{"compound": "SmRh (110)/Ba₃Nb₂O₈ (011̄5) junction", "method": "r2SCAN+rVV10", "remark": "this method failed a lab check: work of separation", "work of separation (WoS) [J/m2]": 1.36}
{"compound": "Sb₂Te (0001)/WSe₂ (0001) junction", "method": "r2SCAN+rVV10", "remark": "this method failed a lab check: work of separation", "work of separation (WoS) [J/m2]": 0.275}
{"compound": "Pm-3m RbGeI3(110) on Fddd Ag2SO4(011)", "method": "r2SCAN+rVV10", "work of separation (WoS) [J/m2]": 0.404, "minimum atom–atom distance between film and substrate [Å]": 2.85, "interface dipole Δ [eV]": -0.543}
{"compound": "Au (111)/Al (100) junction, lattice match 4", "method": "r2SCAN+rVV10", "work of separation (WoS) [J/m2]": 2.70, "minimum atom–atom distance between film and substrate [Å]": 2.46, "work function difference (film minus the substrate) [eV]": 0.858}